DFT-HSE06 run on α-Al2O3 [R-3c], S on O's site, charge +1, spin 1/2, about C2 symmetry, nucleus: Al with 5 O at 1.77 to 2.09 Å and 1 S at 2.28 Å, 2.28 Å from the atom with the most spin, mean of 2 alike (remark: this charge is never the stable one; the isotropic part lacks core polarization) finished: ²⁷Al Fermi contact coupling A_iso = -0.34 MHz, ²⁷Al dipolar hyperfine coupling b (A∥ = a_iso + 2b) = 2.78 MHz
r2SCAN on HSE06 geometries run on wurtzite AlN [P63mc], Ga on Al's site next to Hf on Al's site, charge 0, spin 1/2, about C1 symmetry, nucleus: Al with 4 N at 1.87 to 1.90 Å, 5.34 Å from the atom with the most spin (remark: the isotropic part lacks core polarization) finished: ²⁷Al Fermi contact coupling A_iso = 26.5 MHz, ²⁷Al dipolar hyperfine coupling b (A∥ = a_iso + 2b) = 1.24 MHz